1. first transition state in the aqueous cleavage of the In-O bond of In(OH)2(H2O)-OSn(OH)3 (a cluster model of an oxide of In, Ga, Zn or Sn, such as IGZO or ITO) by H3PO4, 3 further explicit waters, etchant at 1 mol/L, a path on which the metal first binds the new group; at this point: In-O forms: ωB97M-V/SMD//B3LYP-D4 Wiberg bond order between the central In and the leaving O 0.34, IAO partial charge of the central In 1.64 e, IAO atomic charge on the departing O atom -0.84 e, Wiberg bond index of the forming In–O bond 0.08
2. the second intermediate in the aqueous cleavage of the In-O bond of In(OH)2(H2O)-OIn(OH)2(H2O) (a cluster model of In2O3) by NH2OH (by its O), 3 further explicit waters, etchant at 1 mol/L, a path on which the metal first binds the new group; at this point: with the bond whole and a new group other than water on the metal: ωB97M-V/SMD//B3LYP-D4 Wiberg bond order between the central In and the leaving O 0.34, IAO partial charge of the central In 1.53 e, IAO atomic charge on the departing O atom -0.91 e
3. first intermediate in the aqueous cleavage of the In-O bond of In(OH)2(H2O)-OSi(OH)3 (a cluster model of a silicate of In) by HF, 3 further explicit waters, etchant at 1 mol/L, a path on which the metal first binds the new group; at this point: with the bond whole and a new group other than water on the metal: ωB97M-V/SMD//B3LYP-D4 Wiberg bond order between the central In and the leaving O 0.41, IAO partial charge of the central In 1.61 e, IAO atomic charge on the departing O atom -1.06 e, Wiberg bond index (WBI) for the new In-F bond 0.44
4. first intermediate in the aqueous cleavage of the In-O bond of [In(OH)3-OSi(OH)3]⁻ (a cluster model of a silicate of In) by HCl, 3 further explicit waters, etchant at 1 mol/L, its parts already together, a path on which the metal first binds the new group; at this point: with the bond whole and a new group other than water on the metal: ωB97M-V/SMD//B3LYP-D4 Wiberg bond order between the central In and the leaving O 0.47, IAO partial charge of the central In 1.44 e, IAO atomic charge on the departing O atom -1.08 e, Wiberg bond index (WBI) for the new In-Cl bond 0.60
5. third transition state in the aqueous cleavage of the In-O bond of In(OH)2(H2O)-OIn(OH)2(H2O) (a cluster model of In2O3) by H2O2 (keeping its O-O bond), 3 further explicit waters, etchant at 1 mol/L, a path on which the metal first binds the new group; at this point: In-O breaks: ωB97M-V/SMD//B3LYP-D4 Wiberg bond order between the central In and the leaving O 0.08, IAO partial charge of the central In 1.59 e, IAO atomic charge on the departing O atom -0.92 e
6. intermediate in the aqueous cleavage of the In-O bond of In(OH)2(H2O)-OIn(OH)2(H2O) (a cluster model of In2O3) by two HF, 3 further explicit waters, etchant at 1 mol/L, its parts already together, a path on which the metal first binds the new group; at this point: with the bond whole and a new group other than water on the metal: ωB97M-V/SMD//B3LYP-D4 Wiberg bond order between the central In and the leaving O 0.32, IAO partial charge of the central In 1.61 e, IAO atomic charge on the departing O atom -0.87 e, Wiberg bond index (WBI) for the new In-F bond 0.45
7. first intermediate in the aqueous cleavage of the In-O bond of [In(OH)3-OSi(OH)3]⁻ (a cluster model of a silicate of In) by H2O2 (keeping its O-O bond), 3 further explicit waters, etchant at 1 mol/L, a path on which the metal first binds the new group; at this point: with the bond whole and a new group other than water on the metal: ωB97M-V/SMD//B3LYP-D4 Wiberg bond order between the central In and the leaving O 0.44, IAO partial charge of the central In 1.57 e, IAO atomic charge on the departing O atom -1.05 e
8. the first transition state in the aqueous cleavage of the In-O bond of In(OH)2(H2O)-OGa(OH)2(H2O) (a cluster model of an oxide of In, Ga, Zn or Sn, such as IGZO or ITO) by HCl, 3 further explicit waters, etchant at 1 mol/L, its parts already together, a path on which the metal first binds the new group; at this point: In-Cl forms: ωB97M-V/SMD//B3LYP-D4 Wiberg bond order between the central In and the leaving O 0.36, IAO partial charge of the central In 1.59 e, IAO atomic charge on the departing O atom -0.85 e, Wiberg bond index of the forming In–Cl bond 0.19
9. second transition state in the aqueous cleavage of the In-O bond of In(OH)2(H2O)-OZn(OH)(H2O)2 (a cluster model of an oxide of In, Ga, Zn or Sn, such as IGZO or ITO) by HF with H3O⁺, 3 further explicit waters, etchant at 1 mol/L, its parts already together, a path on which the metal first binds the new group; at this point: 2 H transfers: ωB97M-V/SMD//B3LYP-D4 Wiberg bond order between the central In and the leaving O 0.23, IAO partial charge of the central In 1.62 e, IAO atomic charge on the departing O atom -0.82 e
10. solute In(OH)2(H2O)-OZn(OH)(H2O)2 in liquid H2O, before any attack on the bond shown by the dash, its lowest tautomer has a proton moved: ωB97M-V/SMD//B3LYP-D4 Wiberg bond order between the central In and the leaving O 0.43, IAO partial charge of the central In 1.64 e, IAO atomic charge on the departing O atom -1.03 e, orbital energy of the HOMO -10.295 eV, orbital energy of the possibly diffuse LUMO 0.027 eV
11. first intermediate in the aqueous cleavage of the In-O bond of In(OH)2(H2O)-OSi(OH)3 (a cluster model of a silicate of In) by F⁻, 3 further explicit waters, etchant at 1 mol/L, a path on which the metal first binds the new group; at this point: with the bond whole and a new group other than water on the metal: ωB97M-V/SMD//B3LYP-D4 Wiberg bond order between the central In and the leaving O 0.43, IAO partial charge of the central In 1.60 e, IAO atomic charge on the departing O atom -1.07 e, Wiberg bond index (WBI) for the new In-F bond 0.35
12. TS2 structure for aqueous-phase In–O scission of In(OH)2(H2O)-OIn(OH)2(H2O) (a molecular model of In2O3) by the H2PO4⁻ anion, 3 further explicit waters, etchant at 1 mol/L, a path on which the metal first binds the new group; at this point: In-O forms and H transfer: ωB97M-V/SMD//B3LYP-D4 Wiberg bond order between the central In and the leaving O 0.35, IAO partial charge of the central In 1.53 e, IAO atomic charge on the departing O atom -0.91 e, Wiberg bond index of the forming In–O bond 0.23